{"formula": "perovskite SrTiO₃:Y,Al (2 Y_Sr + 2 Al_Ti per 8 f.u.)", "case": "disorder modeled by one quasirandom supercell at zero stress", "xc": "DFT-LDA", "remark": "not checked against measurements", "E_form from 0.75 perovskite-type SrTiO₃ and 0.25 perovskite-type YAlO₃ [meV per formula unit]": 142.1}